Relaxed structures from a DFT study of the ligand transfer F* + BCl3 → Cl* + BFCl2, which hands Cl to a top Sn atom (originally bonded to 6 F) on SnF4(001)

They can include metastable forms and reference structures, such as a clean host or a free molecule. Learned potentials proposed many of the starting structures, and made any amorphous part.

A slab (BCl3F120Sn30), relaxed in r2SCAN+rVV10 with the first 40 atoms held:
154
Lattice="12.8433 0 0 0.0001 12.8432 0 0 0 27.5" pbc="T T F"
F 6.421 -0.001 6
F 2.568 1.284 6
F 11.558 2.568 6
F 7.705 3.852 6
F 3.853 5.136 6
F 0 6.421 6
F 8.99 7.705 6
F 5.137 8.99 6
F 1.284 10.274 6
F 10.274 11.558 6
Sn 6.421 -0.001 7.871
F 4.495 0.642 7.851
F 10.916 0.641 7.852
Sn 2.568 1.284 7.872
F 0.641 1.926 7.852
F 7.064 1.926 7.851
Sn 11.558 2.568 7.872
F 3.21 3.21 7.852
F 9.632 3.211 7.852
Sn 7.705 3.852 7.871
F 5.779 4.495 7.852
F 12.201 4.494 7.852
Sn 3.852 5.137 7.871
F 1.926 5.779 7.852
F 8.348 5.779 7.852
Sn -0.001 6.421 7.871
F 4.495 7.063 7.851
F 10.916 7.063 7.852
Sn 8.99 7.705 7.872
F 0.642 8.347 7.852
F 7.063 8.348 7.852
Sn 5.137 8.989 7.871
F 3.21 9.632 7.852
F 9.633 9.632 7.852
Sn 1.284 10.274 7.872
F 5.779 10.916 7.852
F 12.201 10.916 7.852
Sn 10.274 11.558 7.872
F 1.927 12.2 7.852
F 8.348 12.2 7.852
F 6.421 -0.001 9.761
F 2.57 1.283 9.761
F 8.986 1.282 9.82
F 5.14 2.561 9.815
F 11.556 2.568 9.761
F 1.282 3.853 9.813
F 7.706 3.851 9.761
F 3.852 5.135 9.761
F 10.274 5.136 9.81
F -0.001 6.421 9.761
F 6.422 6.422 9.811
F 2.567 7.705 9.81
F 8.991 7.707 9.761
F 5.137 8.991 9.761
F 11.561 8.992 9.814
F 1.286 10.274 9.761
F 7.703 10.279 9.821
F 3.858 11.561 9.817
F 10.272 11.559 9.761
F 12.841 12.841 9.822
Sn 0 0 11.712
F 4.498 0.641 11.721
F 10.917 0.639 11.708
Sn 8.991 1.283 11.71
F 0.638 1.927 11.698
F 7.061 1.918 11.718
Sn 5.137 2.569 11.704
F 3.208 3.207 11.699
F 9.636 3.21 11.706
Sn 1.283 3.852 11.703
F 5.776 4.496 11.694
F 12.2 4.492 11.703
Sn 10.274 5.138 11.699
F 1.926 5.778 11.701
F 8.349 5.783 11.699
Sn 6.421 6.421 11.701
F 4.494 7.061 11.698
F 10.917 7.064 11.7
Sn 2.569 7.704 11.7
F 0.643 8.35 11.705
F 7.064 8.347 11.7
Sn 11.559 8.991 11.704
F 3.21 9.631 11.701
F 9.635 9.636 11.704
Sn 7.706 10.274 11.711
F 5.781 10.923 11.719
F 12.201 10.917 11.709
Sn 3.853 11.558 11.706
F 1.926 12.201 11.7
F 8.346 12.201 11.721
F 0.004 0 13.604
F 2.517 1.284 13.641
F 9.007 1.293 13.598
F 5.122 2.584 13.593
F 1.288 3.854 13.593
F 7.69 3.874 13.624
F 3.854 5.142 13.642
F 10.276 5.137 13.589
F 6.419 6.421 13.591
F 12.84 6.413 13.637
F 2.568 7.705 13.59
F 8.992 7.705 13.645
F 5.138 8.97 13.635
F 11.558 8.986 13.594
F 1.275 10.293 13.649
F 7.716 10.257 13.6
F 3.835 11.552 13.595
F 11.595 2.55 13.656
F 10.295 11.56 13.665
F 6.434 12.837 13.719
F 4.478 0.641 15.495
Sn 2.562 1.282 15.529
F 7.06 1.94 15.527
Sn 11.553 2.57 15.544
F 3.202 3.207 15.545
F 9.627 3.218 15.499
Sn 7.705 3.858 15.514
Sn 3.85 5.133 15.531
Sn -0.001 6.419 15.527
Sn 8.992 7.708 15.534
F 0.637 8.343 15.529
Sn 5.136 8.984 15.525
F 3.213 9.63 15.536
Sn 1.285 10.27 15.538
F 5.781 10.902 15.532
Sn 6.419 0 15.612
F 10.93 0.641 15.584
F 0.648 1.948 15.635
F 5.778 4.499 15.562
F 12.21 4.492 15.553
F 1.927 5.78 15.552
F 8.345 5.784 15.555
F 4.492 7.059 15.567
F 10.914 7.056 15.557
F 7.062 8.34 15.562
F 9.64 9.631 15.565
F 12.204 10.909 15.59
Sn 10.283 11.56 15.555
F 1.925 12.2 15.595
F 8.362 12.204 15.554
F 2.672 1.289 17.409
F 11.455 2.632 17.411
F 7.723 3.837 17.388
F 3.842 5.119 17.404
F 0.005 6.425 17.4
F 8.991 7.707 17.407
F 5.132 9.004 17.399
F 1.308 10.201 17.407
F 10.251 11.552 17.428
Cl 6.38 0.012 17.878
F 0.186 0.153 17.951
B 0.783 0.454 19.095
Cl 0.565 2.034 19.78
Cl 1.723 12.079 19.902
